Computed values

P₄RuSi₄ (P1), point defect O(P), Wyckoff position 1a (0.77, 0.64, 0.56) by DFT-HSE06 (remark: further charges may be stable) -> (+1/-1) transition level above the valence band 1.44 eV, (+1/-1) transition level below the conduction band 0.80 eV, (-1/-2) double acceptor level above the valence band 2.22 eV, (-1/-2) double acceptor level below the conduction band 0.02 eV